Q: What does PET-MAD-S 1.6 (machine-learned potential) give for hexagonal Mg5In (P-62m, No. 189) (+1.6% biaxial strain in the (0001) plane)?
A: The energy difference ΔE with respect to the unstrained lattice is 2.321 meV per atom and the average in-plane stress (tensile positive) is 1.054 GPa.

Q: What does PBEsol give for hexagonal Cs3AgO (P6_3/mmc, No. 194) (remark: without LO-TO splitting)?
A: The highest-frequency Γ mode without LO–TO splitting is 315 cm^-1.